Computed values

compound  space group  system  expt.  theory  remark  result
(010) ordered Ta0.5Nb0.5Al3 surface  No. 12  5.8-Å-thick slab  -  GGA-PBE  -  E_surf 2.00 J m-2
H2ZnO2  No. 164  -  -  PBE+D3(BJ)  -  incompressibility 58 GPa
ordered W0.5Mo0.5Te2  No. 11  Sb replacing Te (site 1 of 4), doped with 12.5% antimony  -  SCAN  -  DOS within ~0.4 eV of EF 0.295 states/eV per atom
ordered Hf0.5Ti0.5N  No. 10  neutral interstitial H atom, cell size N_atoms = 24  -  GGA-PBEsol  -  DOS within ~0.4 eV of EF 0.360 states/eV per atom
Sn3SSe2  P-3m1  (10-10) surface, 14.4 Å film  -  DFT-LDA  -  computed direct band gap 0.224 eV
Cu  Fm-3m  Pt substituting for Cu, 1 in 27  -  GGA-PBE  -  DOS within ~0.4 eV of EF 0.280 states/eV per atom
Ag2BrCl  P4/mmm  -  -  GGA-PBEsol  -  εs 14.5
L10 AgPd  P4/mmm  -  -  r²SCAN  doubtful: it includes the strain energy of another functional's geometry  enthalpy of mixing ΔH_mix with respect to pure Fm-3m silver and Fm-3m palladium -65.26 meV atom⁻¹
(100) TiPdSi2 surface  No. 31  3.9-Å-thick slab  -  GGA-PBE  -  E_surf 1.22 J m-2
wurtzite GaAs  P63mc  (10-10) surface, 6.9 Å film  GaAs (F-43m): ionisation energy 5.56 eV  GGA-PBE  -  VBM depth below vacuum 4.93 eV
chalcopyrite MgGeP2  -  -  -  CHGNet 0.3.0 (machine-learned potential)  -  mean atomic volume 22.6 A^3/atom
(110) chalcopyrite BeSiAs2 surface  -  11.3-Å-thick slab  -  GGA-PBEsol  -  computed band gap 0.34 eV
monoclinic GaTe  -  -  -  GLLB-SC  -  CBM effective mass 0.24 mₑ
spinel Zn2SnO4  -  neutral Zn-site vacancy, cell size N_atoms = 28  -  PBE+D3  -  net spin magnetic moment per cell 2 μB; maximum spin magnetic moment on a single atom 0.195 μB
GeP  No. 12  -  -  PBE+D3(BJ)  -  hole effective mass (harmonic mean over directions) 0.182 mₑ
GeSiO4  Cc  (010) surface, 13.3 Å film  -  HSE06@PBE  -  electron affinity (EA) 4.32 eV
Sn3S2Se4  No. 12  two-dimensional (2D) nanosheet, 2L  -  PBE+D3(BJ)  -  VBM depth below vacuum 6.14 eV
(110) Fe3Si surface  No. 225  5.9-Å-thick slab  -  r²SCAN  -  DOS within ~0.2 eV of EF 0.718 states/eV per atom; spin polarisation of the electronic states near the Fermi level -45.71 %; maximum spin magnetic moment on a single atom 2.825 μB
SrSnCO  No. 156  Cl replacing O, 1/9 substitution  -  GGA-PBEsol  -  lattice parameter a 3.767 Å; unit cell dimension c 6.276 Å; mean dopant–neighbour distance over the 4 closest atoms 2.720 Å; relative variation of the volume per atom 3.457 %
(111) cubic Ag2O surface  -  5.4-Å-thick slab  bulk Ag2O (Pn-3m): band gap 1.2 eV (300 K)  vdW-DF-C09  -  computed direct band gap 0.782 eV
hexagonal ReB2  -  neutral interstitial O atom, 54-atom simulation cell, Re-rich chemical potentials  -  r²SCAN  -  E_form 3.00 eV
WMoGe2Si2  P4mm  neutral Mo vacancy, 24-atom cell  -  LAK  -  DOS within ~0.4 eV of EF 0.176 states/eV per atom
rock-salt TiC  Fm-3m  (001) surface, 17.2 Å film  TiC (Fm-3m): mean surface energy 1.19 J/m² (polycrystal)  MEAM (force field)  -  E_surf 2.97 J m-2
Cu2Ni3Sn2  C2/m  (001) surface, 9.7 Å film  -  DFT-LDA  -  DOS within ~0.2 eV of EF 0.704 states/eV per atom